crystal & symmetry & system & method & remark & result & experimental value \\
\hline
Zn$_{7}$S$_{3}$Se$_{4}$ & Imm2, orthorhombic & (001) plane strained biaxially by +0.5% & MACE-MPA-0+D3(BJ) (machine-learned potential) & - & average volume per atom 21 Å³/atom & - \\
hexagonal trinickel nitride & - & +3% biaxial strain in (10$\bar{1}$0), no Poisson relaxation & HISS & - & calculated band gap 0.0 eV & - \\
molybdenum(IV) selenide & P$\bar{6}$m2, hexagonal & pressure: 0.5 GPa & mTASK & - & optical absorption threshold at 10 per micron 1.909 eV; reflectivity R(λ = 589 nm) 35.65 %; n(589 nm) 3.858; 589 nm extinction coefficient 0.617; n(193 nm) 1.776; 193 nm extinction coefficient 2.231 & MoSe2 (P63/mmc) at ambient pressure: refractive index 4.22 \\
Pd3Te2 & Cmcm & - & BEEF-vdW & - & density of states within about 0.2 eV of the Fermi energy 0.595 states/eV per atom & - \\
LiSc$_{2}$OsO$_{6}$ & P2$_{1}$/c, monoclinic & (001) plane strained biaxially by +1.5% & r²SCAN-L & - & highest spin moment of any atom 1.979 μ_B & - \\
MgMnRu$_{2}$ & R$\bar{3}$m, rhombohedral & (0001) plane strained biaxially by +1.5% & HSE06 hybrid DFT & - & density of states within about 0.4 eV of the Fermi energy 0.628 states/eV per atom; spin polarization near E$_{F}$ -26.97 %; highest spin moment of any atom 3.821 μ_B & - \\
HfZrTaTe$_{6}$ & R3, rhombohedral & - & optB88-vdW & - & density of states within about 0.2 eV of the Fermi energy 0.558 states/eV per atom & - \\
Au$_{2}$Pb$_{3}$ & P6$_{3}$/mmc, hexagonal & (0001) plane strained biaxially by +1% & vdW-DF & - & density of states within about 0.2 eV of the Fermi energy 0.550 states/eV per atom; E(ε) − E(0) 1.422 meV atom⁻¹; half-trace of the in-plane stress tensor (compression negative) 0.397 GPa & - \\
VMnCoNi & Pmmm, orthorhombic & - & MACE-MPA-0 (machine-learned potential) & - & bulk modulus B 171 GPa & - \\
Ba3CoV2O9 & P-3m1 & - & DFT (PBEsol) & - & magnetic moment 0.2 Bohr magnetons per atom & - \\
MnFeCo6 & Cmmm & - & r2SCAN meta-GGA & doubtful & average volume per atom 11 Å³/atom & - \\
octafluoronaphthalene (C$_{10}$F$_{8}$) & - & pressure: 1 GPa & vdW-DF3-opt1 & - & calculated direct band gap 2.967 eV & - \\
Ba$_{2}$Sc$_{2}$O$_{5}$ & P2$_{1}$/c, monoclinic & - & DFT (PBEsol) & - & 50th-percentile optical transition energy 7.713 eV & - \\
CrCo$_{3}$S$_{4}$ & P$\bar{4}$3m, cubic & - & DFT (PBEsol) & - & longitudinal acoustic velocity (polycrystalline average) 4.606 km s⁻¹; polycrystalline transverse sound velocity 1.962 km s⁻¹; Debye characteristic temperature from elastic data 262.1 K & - \\
Pb4SSeTe2 & No. 123 & - & SCAN & - & calculated band gap 0.3 eV & - \\
IrAgZnGa & F$\bar{4}$3m, cubic & - & HSE06 hybrid DFT & - & average volume per atom 15 Å³/atom & - \\
HfZrCo$_{2}$Au$_{2}$Zn$_{2}$ & P$\bar{4}$m2, tetragonal & - & DFT (PBEsol) & - & average volume per atom 15 Å³/atom & - \\
Sr$_{3}$TiAl$_{2}$O$_{9}$ & P$\bar{3}$m1, trigonal & uniaxial [0001] strain of +3% & r2SCAN meta-GGA & - & average lateral strain -0.685 % & - \\
IrAgCu2Co4 & P3m1 & - & DFT (PBEsol) & - & average volume per atom 13 Å³/atom & - \\
Ga$_{2}$F$_{3}$ & C2/m, monoclinic & pressure: 4 GPa & HSE06 hybrid DFT & - & calculated band gap 3.0 eV & - \\
SnSi7C3Ge5 & R3m & - & DFT (PBEsol) & without LO-TO splitting & top zone-centre optical mode 727 cm^-1 & - \\
PdAuAl$_{2}$ & P$\bar{3}$m1, trigonal & - & DFT (PBEsol) & - & average volume per atom 17 Å³/atom & - \\
C$_{16}$H$_{24}$Cl$_{4}$CuN$_{2}$ & C2, monoclinic & - & r2SCAN meta-GGA & - & magnetic moment 0.0 Bohr magnetons per atom & - \\
Ga$_{3}$Al$_{5}$PAs$_{7}$ & R3m, rhombohedral & pressure: 4.5 GPa & r2SCAN meta-GGA & - & direction-averaged hole mass m$_{h}$ (harmonic mean) 0.276 m0 & - \\